Formula	Space group	System	Method	Remark	Result
Sn2Ni2La	I4/mmm	r2SCAN-optimized geometry	PBEsol + Boltzmann transport with a constant relaxation time	the same calculation in r2SCAN missed its lab check on Hall coefficients for a constant mean free path	295 K ordinary Hall coeff. (low field, B along a, − for electrons, + for holes) 2.69 ×10⁻¹⁰ m³/C; weak-field ordinary Hall constant at 295 K for a c-axis field (positive if hole-like) -0.939 ×10⁻¹⁰ m³/C; ordinary Hall effect (OHE) coefficient averaged over orientations at 295 K (weak field, negative for electrons) 1.48 ×10⁻¹⁰ m³/C
wurtzite CoO(0001) with 5.7 bridging OH per nm² (a model of cobalt's native oxide)	-	reaction EtOH → OEt* + H* (by O-H scission; EtOH = ethanol), 1.40 nm² cell	r2SCAN+rVV10	not checked against measurements	reaction energy from the separated reactants to the adsorbed products -1.32 eV
aluminum nitride (AlN)	P63mc	wurtzite-type, stretched along [2-1-10] with transverse and shear stresses relaxed to zero	r²SCAN	-	true stress in tension at 15% strain 35.7 GPa; true stress in tension at 16.5% strain 36.7 GPa; true stress in tension at 17% strain 36.9 GPa; true stress in tension at 17.5% strain 37.0 GPa; true stress in tension at 17.8% strain 36.1 GPa
cobalt monosilicide (CoSi)	P213	unsupported (110) film with a thickness of 0.62 nm, made, thickness 12 atomic layers, Si outermost on both faces, cuts 0.58 Å above the Co/Si layer beneath	RPBE on rescaled r2SCAN geometries	functionals differ widely on its moments	highest atom-resolved magnetic moment 0.62 μ_B; minimum local magnetic moment (negative if antiparallel to the largest) -0.01 μ_B; sum of local magnetic moments per 16-atom cell 2.44 μ_B
bare NiSi(010), in the setting Pnma, whose b is the shortest axis	-	C atom (bonded to 3 H and O) of intact adsorbed MeOH, coverage 0.89 per nm²	r2SCAN ΔSCF on r2SCAN+rVV10 geometries	its lab check passed, but had no case like this; the thin slab distorts; the surface is metastable, as it has a lower form	binding energy Eb of the carbon 1s level with respect to the Fermi energy after calibration to one experimental line 287.05 eV
silicon-doped ZrO2 in the polar Pca2_1 phase, Si on 6.25% of cation sites	-	uniform cation-plane-crossing switching path through Pbcm (oxygen crosses), (111) film, ε_biax = -1%, one quasirandom Zr30Si2O64 cell	PBEsol	not checked against measurements	switching barrier Eb 146.2 meV per formula unit; energy of the switched state relative to the initial state, with the dopant sites unchanged -5.9 meV per formula unit; Ps = ΔP/2 along the c axis 78.4 μC/cm2
orthorhombic Hf0.5Zr0.5O2 thin film between (111)-oriented TiN electrodes, with 5.6 additional oxygen atoms per square nanometer	-	added B atom (bonded to 1 O at 1.49 Å, 3 Ti at 2.18 to 2.31 Å and 1 Hf at 2.36 Å; 1.6 Å into the orthorhombic Hf0.5Zr0.5O2 from the electrode's outer plane that the polarization points towards) at interstitial B (1.6 Å into the orthorhombic Hf0.5Zr0.5O2 from the electrode's outer plane that the polarization points towards) in a stack	r²SCAN	one small model of the interface; the oxide has a head-to-head domain wall; includes a wider rearrangement of the stack; atoms move off their sites	ground-state net Bader charge on the boron atom -0.98 e; number of extra electrons on the core-ionised atom in bands within approximately 1 eV of the Fermi level 0.00
dissociative electron capture by gaseous VOF to give VF + O⁻	-	-	B2GP-PLYP-D3(BJ)//ωB97X-D3(BJ)	not checked against measurements	0 K thermochemical threshold energy 5.25 eV
the reaction SiH2OH* → SiH2* + OH* on Ru(10-15)	-	-	harmonic transition-state theory on RPBE//rev-vdW-DF2	the barrier may be far too high, as the path may not begin at the reactant's lowest pose	log10 of the backward rate constant in site⁻¹ s⁻¹ at 300 °C and unit coverages 4.7
GaN(1-100)–SiO2 interface structure	-	O atom (bonded to 2 Si at 1.60 to 1.61 Å with an angle of 147°; 5.7 Å into the amorphous SiO2 from the interface) in a stack	HSE06 ΔSCF	atoms' shifts narrowly missed their lab check; one small model of the interface	core-level shift (CLS) of O 1s from its mean binding energy at interior sites of the amorphous SiO2 -0.15 eV
the gas-phase dissociative ionization e⁻ + SiFI3 → SiI3⁺ + F + 2 e⁻	-	-	ωB97M-V//ωB97X-D3(BJ)	not checked against measurements	0 K thermochemical threshold energy 13.40 eV
H-terminated Si(100)-(2×1) (one H per dimer atom)	-	band of the bend of SiH bonded to three Si (16 modes per cell), cell area 1.2 nm²	PBEsol	not checked against measurements	out-of-plane IR intensity per cell 1.1 km/mol
elementary step Mo(CO)4* + * → Mo(CO)3* + CO* on Si-terminated Mo3Si(110)	-	-	RPBE//rev-vdW-DF2	this method puts whole depositions too far uphill	reaction energy with each species adsorbed separately -0.69 eV
interstitial Ag in amorphous As2Se3	-	defect charge -1, energetically preferred site of each cell, arithmetic mean over cells	r²SCAN	this method missed its lab check; a learned potential made the glass; the guest binds to a flaw of the glass in some cells	nearest-neighbor distance of Ag 2.55 Å
Al-terminated γ-TiAl(110) bearing a CO adlayer	-	surface cell area 1.37 nm²	r2SCAN+rVV10//rev-vdW-DF2	not checked against measurements; the slab's lower magnetic state isn't used	adsorption energy per adsorbate averaged over the adlayer, 10.2 per square nanometre, negative if bound -1.25 eV; adsorption energy per adsorbate averaged over the adlayer, 13.1 per square nanometre, negative if bound -1.09 eV; adsorption energy per adsorbate averaged over the adlayer, 16.1 per square nanometre, negative if bound -0.97 eV; adsorption energy per adsorbate averaged over the adlayer, 17.5 per square nanometre, negative if bound -0.92 eV
Zn + Ta system (two neutral atoms in free space)	-	lowest-lying state found, unrestricted orbitals	scalar-relativistic r2SCAN	-	twice the total spin projection (2S_z) at 0.35 Å 3; twice the total spin projection (2S_z) at 0.4 Å 1; twice the total spin projection (2S_z) at 0.45 Å 1; twice the total spin projection (2S_z) at 0.5 Å 1; twice the total spin projection (2S_z) at 0.6 Å 3; twice the total spin projection (2S_z) at 0.7 Å 3
elementary step RuH2(PF3)3* + * → RuH2(PF3)2* + PF3* on Al-terminated RuAl(100)	-	-	r2SCAN+rVV10//rev-vdW-DF2	the same calculation in rev-vdW-DF2 missed its lab check	barrier height from the adsorbed reactant to the transition state 0.42 eV
Mg+Zr co-substituted rocksalt GaN (cation-site fractions: 8.33% Mg, 8.33% Zr)	-	unstressed, disorder represented by a single Ga40Mg4Zr4N48 quasirandom cell	PBEsol	not checked against measurements	lattice constant a 4.271 Å
amorphous Si2N2O with 1.7 NH2, 3.4 OH and 3.4 NH per nm²	-	reaction N-H* + Ru(EtCp)2 → N-Ru(EtCp)* + EtCpH (Ru(EtCp)2 = bis(ethylcyclopentadienyl)ruthenium), 1.18 nm² cell, gas at 10 Pa	transition-state theory on HSE06-D3(BJ)//r2SCAN+rVV10	r2SCAN+rVV10 missed its lab check on sticking probabilities; an upper limit; its edge-sharing tetrahedra may be unusually reactive; one patch of a glass that a learned potential made; the slab has a lower form; with estimated vibrations	log₁₀ of the net reaction rate per surface site (s⁻¹) at 150 °C, side reactions ignored -19.8; log₁₀ of the net reaction rate per surface site (s⁻¹) at 250 °C, side reactions ignored -15.2; log₁₀ of the net reaction rate per surface site (s⁻¹) at 350 °C, side reactions ignored -12.5; log₁₀ of the net reaction rate per surface site (s⁻¹) at 450 °C, side reactions ignored -10.9
(101) surface of α-cristobalite SiO2 with 4.9 F/nm²	-	top Si atom (originally bonded to 3 O and 1 F) carrying 1 SCH3 (the surface has 1 F fewer), 1.63 nm² surface cell	r2SCAN+rVV10	-	Bader charge on Si 3.23 e; net Bader charge of all ligands -0.68 e; displacement of the Si atom away from the surface 0.07 Å; length of the shortest bond between Si and a surface atom 1.62 Å; number of surface atoms still bonded to the Si atom 3
amorphous In-Ga-Zn oxide (In:Ga:Zn = 4:2:3)	-	Zn atom (bonded to 4 O at 1.92 to 1.99 Å), defect-free, quenched sample 4	LAK on r2SCAN geometries	such values missed their lab check; a learned potential made the glass	⁶⁷Zn C_Q 29.0 MHz
migration of the F atom deeper into Al at its (111) surface	-	from the most stable adsorbed state of F to its most stable absorbed state at depth ≤ 2.15 Å, at 2.0 atoms/nm²	r2SCAN+rVV10 on rescaled rev-vdW-DF2 geometries	not checked against measurements; has an imaginary mode, so a lower structure may lie near	overall activation energy (no ZPE) 2.06 eV
zinc-blende GeSi	-	Fe interstitial, ordered configuration, charge state 0, spin S = 2/2, n_def = 1 × 10²⁰ cm⁻³	PBEsol (partly with r2SCAN force constants) + T-matrix and Boltzmann transport	the same calculation in r2SCAN missed its lab check; leaves out scattering by the defect's spin or reorientation; from a small supercell, whose images affect the defect strongly; the real, disordered material conducts heat much less well	lattice thermal conductivity at room temperature with defect scattering from force-constant changes only (defect mass neglected) 81.3 W m-1 K-1
the gas-phase reaction Ti(N(CH3)2)4 + Si(OH)(NH2)3 → Ti(OSi(NH2)3)(N(CH3)2)3 + HN(CH3)2	-	second reactant: a molecular model of a silanol on nitride; surface modeled: silicon nitride	transition-state theory with Eckart tunneling on ωB97M-V//ωB97X-D3(BJ)	not checked against measurements; overstated, as the saddle lies below the reactants	log10 k at 100 °C (high-pressure limit, k in cm³ molecule⁻¹ s⁻¹) -14.7; log10 k at 200 °C (high-pressure limit, k in cm³ molecule⁻¹ s⁻¹) -15.2; log10 k at 300 °C (high-pressure limit, k in cm³ molecule⁻¹ s⁻¹) -15.5; log10 k at 400 °C (high-pressure limit, k in cm³ molecule⁻¹ s⁻¹) -15.7
reactant complex of the gas-phase abstraction Ru(CH2CHCHCH2)(PhEt) + H → Ru(cyclo[C(CHCH3)CHCHCHCHCH])(CH2CHCHCH2) + H2	-	doublet; PhEt: ethylbenzene	ωB97M-V//ωB97X-D3(BJ)	not checked against measurements	enthalpy at 298 K with respect to the infinitely separated reactants -81.9 kJ/mol
cobalt adatom on silver (111)	-	-	r2SCAN+rVV10	-	minimum adatom–Ag distance in the ground-state adsorption geometry 2.56 Å; adatom z coordinate at its ground-state site, with the clean surface's topmost atom at z = 0 1.89 Å; q_Bader at the most stable adsorption site 0.21 e; size of the adatom's Hirshfeld spin moment at its lowest-energy binding site 2.14 μ_B; energy cost of moving from the fcc to the hcp hollow 0.004 eV
a-SiCN:H with 21 at.% H (modeled as Si46N32C26H28)	-	one Ar atom	rev-vdW-DF2 on r2SCAN+rVV10 geometries	not checked against measurements; the glass is a bond-switching model	solution energy at the most stable site (relative to the free gas, negative if bound, median of 5 cells) -0.24 eV
baddeleyite-type hafnium oxide	-	Se substituting for O, 3-fold Hf-coordinated O site, mean distance 2.08 Å, total magnetic moment 0 μB for q = +4 and 1 μB for q = +3, metastable configuration for q = +4	DD-r2SCAN	it has rearranged away from the named sites; one charge is never the lowest (negative U); such values missed their lab check	relaxation energy in charge state +4, from the equilibrium geometry of charge state +3 1.96 eV; electron–phonon coupling strength (Huang–Rhys factor) in charge state +4, from the geometry of charge state +3 40; accepting-mode phonon energy ħΩ for charge state +4, along the +4/+3 configuration coordinate 46 meV; relaxation energy in charge state +3, from the equilibrium geometry of charge state +4 1.96 eV; electron–phonon coupling strength (Huang–Rhys factor) in charge state +3, from the geometry of charge state +4 77; accepting-mode phonon energy ħΩ for charge state +3, along the +4/+3 configuration coordinate 23 meV
Al4Ca (I4/mmm) (001) plane, Al-terminated, no roughness or adsorbates	-	cut with its top layer 1.53 Å above the next (Al) layer, termination variant 1, primitive surface cell	r²SCAN	-	surface interlayer relaxation Δd12/d0 (negative for contraction) 0.5 %
Fe + Y system (two neutral atoms in free space)	-	lowest state found, referenced to the free atoms	scalar-relativistic Hartree-Fock	not checked against measurements	interaction energy ΔE_int at 1.2 Å 42.94 eV; interaction energy ΔE_int at 1.3 Å 28.80 eV; interaction energy ΔE_int at 1.4 Å 19.76 eV; interaction energy ΔE_int at 1.5 Å 14.02 eV; interaction energy ΔE_int at 1.6 Å 10.45 eV; interaction energy ΔE_int at 1.8 Å 6.154 eV
tantalum carbide (TaC)	Fm-3m	nitrogen atoms randomly occupying carbon lattice sites, 2.9 defects per 100 lattice sites, i.e. 6% of the C sublattice, static lattice, directionally averaged	LDA + Kubo-Greenwood on PBEsol geometries	not checked against measurements; the extrapolation to zero broadening is over 20% unsure	electrical resistivity in the T → 0 limit 7.8 μΩ cm; residual resistivity per unit defect concentration 2.7 μΩ cm per % of sites
a 3-atom W cluster on Ge(100)-(2×1), with one H on each dimer atom	-	lowest form found, including any reaction with the surface	PBEsol	the same calculation in r2SCAN+rVV10 missed its lab check; may include a change of the surface itself; it reacts with the surface, and a lower structure may well be missing	−E_form per atom of the adsorbed cluster, relative to isolated adatoms (positive = stable) 1.42 eV; energy per metal atom referenced to the bulk phase of the metal 2.10 eV; cohesive energy per atom of the adsorbed cluster, including its bonding to the surface, vs. free atoms (positive = bound) 7.05 eV